Computed values

baddeleyite-type HfO2, Mg_Hf–Cu_i pair, charge -3 | r2SCAN | Bader charge of Hf (one atom 3.1 Å from the defect's centre) 2.46 e | Bader charge of O (one atom 3.2 Å from the defect's centre, the lower in value of 2 sorts there) -1.40 e | Bader charge of O (one atom 3.2 Å from the defect's centre, the higher in value of 2 sorts there) -1.31 e | Bader charge of O (one atom 3.3 Å from the defect's centre) -1.30 e | Bader charge of Hf (one atom 3.3 Å from the defect's centre) 2.60 e | Bader charge of Hf (one atom 3.6 Å from the defect's centre) 2.45 e